Computed values

intermetallic AlCo₃ (#166) by PBEsol+DMFT => maximum PM-phase persistent d-shell moment 0.633 μB, highest instantaneous on-site magnetic moment of the d electrons 1.531 μB, quasiparticle mass enhancement 1/Z 2.044
intermetallic RhPt₈ (#139) by PBEsol+DMFT => maximum PM-phase persistent d-shell moment 0.324 μB, highest instantaneous on-site magnetic moment of the d electrons 1.315 μB, quasiparticle mass enhancement 1/Z 1.065
Ru2FeAl (Fm-3m), -1.6% biaxial strain in the (110) plane by PBEsol+DMFT (remark: not the ground state) => maximum PM-phase persistent d-shell moment 2.470 μB, highest instantaneous on-site magnetic moment of the d electrons 2.739 μB
intermetallic MnFe₅Al₆ (#123), strained +3.38% in shear between [110] and [001] by PBEsol+DMFT => maximum PM-phase persistent d-shell moment 2.112 μB, highest instantaneous on-site magnetic moment of the d electrons 2.642 μB
K2MnFeC6N6 (Fm-3m) by PBEsol+DMFT => maximum PM-phase persistent d-shell moment 4.748 μB, highest instantaneous on-site magnetic moment of the d electrons 4.774 μB
SrRh4P3 (P4/mmm), +2.4% shear strain between [110] and [001] by PBEsol+DMFT => maximum PM-phase persistent d-shell moment 0.000 μB, highest instantaneous on-site magnetic moment of the d electrons 1.198 μB, quasiparticle mass enhancement 1/Z 1.059
intermetallic V₁₀FeCo (#139) by PBEsol+DMFT => maximum PM-phase persistent d-shell moment 0.317 μB, highest instantaneous on-site magnetic moment of the d electrons 1.917 μB, quasiparticle mass enhancement 1/Z 1.361
CdCoAl₄O₈ (cadmium cobalt aluminum oxide) (#216), constrained to the CoCuAl₄O₈ lattice by PBEsol+DMFT => maximum PM-phase persistent d-shell moment 2.863 μB, highest instantaneous on-site magnetic moment of the d electrons 2.886 μB
SmNiSi (I41md) by PBEsol+DMFT => maximum PM-phase persistent d-shell moment 0.053 μB, highest instantaneous on-site magnetic moment of the d electrons 1.003 μB, quasiparticle mass enhancement 1/Z 1.117
intermetallic CoNi₂ (#12), under uniaxial strain of -3% in the [010] direction by PBEsol+DMFT => maximum PM-phase persistent d-shell moment 1.033 μB, highest instantaneous on-site magnetic moment of the d electrons 1.676 μB, quasiparticle mass enhancement 1/Z 2.394
intermetallic Fe₂Au₆Cu (#12) by PBEsol+DMFT => maximum PM-phase persistent d-shell moment 2.717 μB, highest instantaneous on-site magnetic moment of the d electrons 2.833 μB
CoPS (#14) by PBEsol+DMFT => maximum PM-phase persistent d-shell moment 0.050 μB, highest instantaneous on-site magnetic moment of the d electrons 1.303 μB